Formula, Symmetry, Case, Method, Remark, Result
lead tin mercury sulfide Pb₂Sn₂HgS₅, Cm, "+1.5% biaxial strain parallel to (010), zero out-of-plane strain", r2SCAN+rVV10, -, calculated Eg^dir 0.750 eV
P1 Te2 Y3, P3̄m1, -, PBEsol, -, enthalpy of formation -1.54 eV atom⁻¹
Ag2 S2 Sn1 Te2 Zn1, Fmm2, -, LDA, -, enthalpy of formation -0.26 eV atom⁻¹
potassium gallium hydride KGaH₂, Cmcm, -, PBEsol, without LO-TO splitting, top zone-centre optical mode 1606 1/cm